Computed values

formula	symmetry	system	method	result
LaScGa2	P4/mmm	neutral Sc vacancy, 32-atom cell, from the pure elements	PET-OMat-S (machine-learned potential)	E_f 1.6 eV
Mg2PbSiP4	I-4	-	PBEsol+D3(BJ)	E_mix (ref. MgSiP2 and MgPbP2, both I-42d) 2.551 meV/atom
CaCuO2	Cmcm	(001) surface, 5.7 Å film	r2SCAN	surface formation energy 1.3 J/m²
(100) Au3Cu surface	I4/mmm	4.0 Å film	HSE06	density of states within about 0.2 eV of the Fermi energy 0.279 states/eV per atom